First-principles data

At the r2SCAN level, an O atom (bonded to 1 In and 2 Ga; 3.95 Å from the defect) at interstitial H (charge -1; as H on metal; nearest metals In at 1.9 Å, In at 1.9 Å, Ga at 2.7 Å, Ga at 2.8 Å and Ga at 3.3 Å) in non-crystalline In-Ga oxide of metal composition In:Ga = 1:2 (remark: not checked against measurements; a learned potential made the glass; usually not the lowest form at this charge; without the cell's charged background, about 0.2 eV higher per unit of positive charge; with the core hole its sign may differ) shows an initial-state O 1s core-level shift (CLS) from the mean O binding energy in the defect-free film of -0.07 eV and an O 1s BE shift (initial state only, same atom, defective minus pristine) of -0.04 eV.

At the r2SCAN level, an O atom (bonded to 2 In and 1 Ga; 2.63 Å from the defect) at interstitial H (charge -1; as H on metal; nearest metals Ga at 1.5 Å, Ga at 2.6 Å, Ga at 2.9 Å, In at 2.9 Å and In at 3.3 Å) in non-crystalline In-Ga oxide of metal composition In:Ga = 2:1 (remark: not checked against measurements; a learned potential made the glass; usually not the lowest form at this charge; includes a lasting rearrangement of the glass; without the cell's charged background, about 0.2 eV higher per unit of positive charge; with the core hole its sign may differ) shows an initial-state O 1s core-level shift (CLS) from the mean O binding energy in the defect-free film of -0.54 eV and an O 1s BE shift (initial state only, same atom, defective minus pristine) of -0.35 eV.

At the r2SCAN level, an O atom (bonded to 2 In and 2 Zn; 3.16 Å from the defect) at an O vacancy (charge 0; the missing O was bonded to 3 In; nearest metals In at 1.8 Å, In at 1.9 Å, In at 2.3 Å, Zn at 3.1 Å and Zn at 3.2 Å) in amorphous In-Zn oxide (In:Zn = 1:5) (remark: not checked against measurements; a learned potential made the glass; with the core hole its sign may differ) shows an initial-state O 1s core-level shift (CLS) from the mean O binding energy in the defect-free film of -0.35 eV and an O 1s BE shift (initial state only, same atom, defective minus pristine) of 0.05 eV.

According to r2SCAN, an O atom (bonded to 1 In, 2 Ga and 1 Zn; 3.79 Å from the defect) at an O vacancy holding one H (charge +1; as H on metal; the missing O was bonded to 3 Ga; nearest metals Ga at 1.6 Å, Ga at 2.1 Å, Ga at 2.7 Å, Ga at 2.8 Å and In at 3.3 Å) in amorphous InGaZnO4 (cooled at 3 K/ps) (remark: not checked against measurements; a learned potential made the glass; includes a lasting rearrangement of the glass; without the cell's charged background, about 0.2 eV higher per unit of positive charge; with the core hole its sign may differ) has an initial-state O 1s core-level shift (CLS) from the mean O binding energy in the defect-free film of 0.24 eV and an O 1s BE shift (initial state only, same atom, defective minus pristine) of -0.15 eV.

At the r2SCAN level, an O atom (bonded to 2 In and 1 Zn; to 3 In and 1 Zn without the defect; 2.37 Å from the defect) at an O vacancy (charge 0; the missing O was bonded to 3 In and 1 Ga; nearest metals In at 2.0 Å, In at 2.1 Å, In at 2.3 Å, Ga at 2.6 Å and In at 3.5 Å) in amorphous mixed oxide of indium, gallium and zinc in the atomic proportions 5:1:3 (remark: not checked against measurements; a learned potential made the glass; it may ionize in a larger cell; with the core hole its sign may differ) shows an initial-state O 1s core-level shift (CLS) from the mean O binding energy in the defect-free film of -0.27 eV and an O 1s BE shift (initial state only, same atom, defective minus pristine) of -0.08 eV.

At the r2SCAN level, an O atom (bonded to 3 Ga; 2.75 Å from the defect) at an O vacancy holding one H (charge +1; as H on metal; the missing O was bonded to 3 Ga; nearest metals Ga at 1.8 Å, Ga at 2.2 Å, Ga at 2.3 Å, Ga at 2.8 Å and Ga at 3.4 Å) in non-crystalline In-Ga oxide of metal composition In:Ga = 1:5 (remark: not checked against measurements; a learned potential made the glass; without the cell's charged background, about 0.2 eV higher per unit of positive charge; with the core hole its sign may differ) shows an initial-state O 1s core-level shift (CLS) from the mean O binding energy in the defect-free film of 0.54 eV and an O 1s BE shift (initial state only, same atom, defective minus pristine) of 0.35 eV.

According to r2SCAN, an O atom (bonded to 1 In and 3 Zn; 3.94 Å from the defect) at interstitial H (charge +1; as a hydroxyl; nearest metals Zn at 2.5 Å, In at 2.6 Å, In at 2.7 Å, In at 2.9 Å and In at 3.2 Å) in amorphous mixed oxide of indium, gallium and zinc in the atomic proportions 2:1:1 (remark: not checked against measurements; a learned potential made the glass; without the cell's charged background, about 0.2 eV higher per unit of positive charge; with the core hole its sign may differ) has an initial-state O 1s core-level shift (CLS) from the mean O binding energy in the defect-free film of 0.42 eV and an O 1s BE shift (initial state only, same atom, defective minus pristine) of 0.23 eV.

At the r2SCAN level, an O atom (of a hydroxyl; neighbours Ga at 1.87 Å (which has 4 O), Ga at 2.05 Å (5 O); H at 0.997 Å; 1.0 Å from the defect) at interstitial H (charge +1; as a hydroxyl; nearest metals Ga at 2.2 Å, Ga at 2.5 Å, Ga at 2.7 Å, In at 2.8 Å and Ga at 3.3 Å) in amorphous In-Ga-Zn oxide (In:Ga:Zn = 2:2:1) (remark: not checked against measurements; a learned potential made the glass; without the cell's charged background, about 0.2 eV higher per unit of positive charge; with the core hole its sign may differ) shows an initial-state O 1s core-level shift (CLS) from the mean O binding energy in the defect-free film of 0.61 eV and an O 1s BE shift (initial state only, same atom, defective minus pristine) of 1.15 eV.

According to r2SCAN, an O atom (bonded to 3 In and 1 Zn; 2.90 Å from the defect) at interstitial H (charge -1; as a hydroxyl; nearest metals Zn at 2.4 Å, Zn at 2.5 Å, In at 2.7 Å, In at 2.7 Å and In at 3.5 Å) in non-crystalline In-Zn oxide of metal composition In:Zn = 5:1 (remark: not checked against measurements; a learned potential made the glass; it may ionize in a larger cell; metals trap two of the electrons, and in HSE06 such forms are almost never as stable as charge +1; includes a lasting rearrangement of the glass; without the cell's charged background, about 0.2 eV higher per unit of positive charge; with the core hole its sign may differ) has an initial-state O 1s core-level shift (CLS) from the mean O binding energy in the defect-free film of 0.03 eV and an O 1s BE shift (initial state only, same atom, defective minus pristine) of -0.24 eV.

According to r2SCAN, an O atom (of a hydroxyl; neighbours Ga at 2.00 Å (which has 6 O), In at 2.17 Å (4 O); H at 0.970 Å; 0.97 Å from the defect) at interstitial H (charge -1; as a hydroxyl; nearest metals In at 2.6 Å, Ga at 2.6 Å, Ga at 2.8 Å, In at 2.8 Å and In at 3.1 Å) in amorphous mixed oxide of indium, gallium and zinc in the atomic proportions 10:1:1 (remark: not checked against measurements; a learned potential made the glass; it may ionize in a larger cell; metals trap two of the electrons, and in HSE06 such forms are almost never as stable as charge +1; includes a lasting rearrangement of the glass; without the cell's charged background, about 0.2 eV higher per unit of positive charge; with the core hole its sign may differ) has an initial-state O 1s core-level shift (CLS) from the mean O binding energy in the defect-free film of 0.97 eV and an O 1s BE shift (initial state only, same atom, defective minus pristine) of 1.25 eV.

At the r2SCAN level, an O atom (bonded to 3 In and 1 Ga; 3.92 Å from the defect) at interstitial H (charge +1; as a hydroxyl; nearest metals Ga at 2.5 Å, Ga at 2.7 Å, In at 2.7 Å, In at 2.7 Å and Ga at 2.8 Å) in amorphous In-Ga oxide (In:Ga = 1:1) (remark: not checked against measurements; a learned potential made the glass; without the cell's charged background, about 0.2 eV higher per unit of positive charge; with the core hole its sign may differ) shows an initial-state O 1s core-level shift (CLS) from the mean O binding energy in the defect-free film of -0.49 eV and an O 1s BE shift (initial state only, same atom, defective minus pristine) of 0.17 eV.

At the r2SCAN level, an O atom (bonded to 1 In, 1 Ga and 1 Zn; to 1 In, 1 Ga and 2 Zn without the defect; 3.69 Å from the defect) at interstitial H (charge -1; as a hydroxyl; nearest metals Zn at 2.3 Å, Zn at 2.4 Å, In at 2.7 Å, In at 2.7 Å and In at 3.1 Å) in amorphous mixed oxide of indium, gallium and zinc in the atomic proportions 5:1:6 (remark: not checked against measurements; a learned potential made the glass; metals trap two of the electrons, and in HSE06 such forms are almost never as stable as charge +1; includes a lasting rearrangement of the glass; without the cell's charged background, about 0.2 eV higher per unit of positive charge; with the core hole its sign may differ) shows an initial-state O 1s core-level shift (CLS) from the mean O binding energy in the defect-free film of -0.20 eV and an O 1s BE shift (initial state only, same atom, defective minus pristine) of -0.56 eV.